Calculated properties

| Compound | Case | Theory | Result |
|---|---|---|---|
| gas-phase proton-transfer reaction TiFI3 + HF → TiF2I2 + HI | - | ωB97X-D3(BJ) | length of the reacting Ti–I bond in the first reactant 2.50 Å; MBO(Ti–I) for the reacting bond in the first reactant 1.29; atomic charge of Ti in the first reactant from Hirshfeld population analysis 0.33 e; length of the reacting H–F bond in the second reactant 0.93 Å; MBO of the reacting H–F bond in reactant 2 0.97 |
| TS of the protolysis TiClI3(g) + HCl(g) → TiCl2I2(g) + HI(g) | singlet path | ωB97X-D3(BJ) | length of the breaking Ti–I bond 2.85 Å; Mayer bond order for the Ti-I bond being cleaved 0.65; length of the breaking H–Cl bond 1.59 Å; Mayer bond order for the H-Cl bond being cleaved 0.39; r(Ti–Cl) for the bond being formed 2.41 Å; BO_Mayer(Ti–Cl) of the forming bond 0.73 |